Calculations on the first transition state in the aqueous cleavage of the In-O bond of In(OH)2(H2O)-OIn(OH)2(H2O) (a cluster model of In2O3) by oxalic acid (3 further explicit waters, etchant at 1 mol/L, a path on which the metal first binds the new group; at this point: In-O forms) with B3LYP-D4/C-PCM yield an In-O bond distance (bond to the leaving group) of 2.124 Å, an absolute value of the imaginary frequency of 90 1/cm, a length of the partially formed In-O bond of 2.992 Å and a forming bond–leaving group bond angle of 84 degrees.
Calculations on gaseous InOI (name: iodooxoindium) with ωB97X-D3(BJ) yield an indium–oxygen distance of 1.824 Å, an indium–iodine distance of 2.549 Å and an I-In-O bond angle of 180 degrees.
With B3LYP-D4/C-PCM, we obtain for the first transition state in the aqueous cleavage of the In-O bond of In(OH)2(H2O)-OGa(OH)2(H2O) (a cluster model of an oxide of In, Ga, Zn or Sn, such as IGZO or ITO) by H2O2 (keeping its O-O bond) (3 further explicit waters, etchant at 1 mol/L, a path on which the metal first binds the new group; at this point: In-O forms) an In-O bond distance (bond to the leaving group) of 2.193 Å, an absolute value of the imaginary frequency of 66 1/cm, a length of the partially formed In-O bond of 3.167 Å and a forming bond–leaving group bond angle of 85 degrees.
With B3LYP-D4/C-PCM, we obtain for the third transition state in the aqueous cleavage of the In-O bond of In(OH)2(H2O)-OIn(OH)2(H2O) (a cluster model of In2O3) by H3PO4 (3 further explicit waters, etchant at 1 mol/L, a path on which the metal first binds the new group; at this point: In-O forms) an In-O bond distance (bond to the leaving group) of 2.188 Å, an absolute value of the imaginary frequency of 66 1/cm, a length of the partially formed In-O bond of 2.693 Å and a forming bond–leaving group bond angle of 88 degrees.
With B3LYP-D4/C-PCM, we obtain for the second transition state in the aqueous cleavage of the In-O bond of In(OH)2(H2O)-OIn(OH)2(H2O) (a cluster model of In2O3) by NH3 (3 further explicit waters, etchant at 1 mol/L, a path on which the metal first binds the new group; at this point: In-O breaks) an In-O bond distance (bond to the leaving group) of 2.953 Å and an absolute value of the imaginary frequency of 111 1/cm.
Calculations on the first transition state in the aqueous cleavage of the In-O bond of [In(OH)3-OSi(OH)3]⁻ (a cluster model of a silicate of In) by HF (3 further explicit waters, etchant at 1 mol/L, a path on which the metal first binds the new group; at this point: In-F forms) with B3LYP-D4/C-PCM yield an In-O bond distance (bond to the leaving group) of 2.054 Å, an absolute value of the imaginary frequency of 84 1/cm, a length of the partially formed In-F bond of 2.909 Å and a forming bond–leaving group bond angle of 82 degrees.
Calculations on gaseous In(OiPr)2 (name: diisopropoxoindium) with ωB97X-D3(BJ) yield a center-to-ligand In-O separation of 2.008 Å and an O–In–O angle of 109 degrees.
With PBE0-D3(BJ), we obtain for gaseous In(OiPr) a distance from the central In to the ligand O atom of 2.012 Å, an IAO atomic charge at the In centre of 0.49 e and a Bader charge of the central In atom of 0.70 e.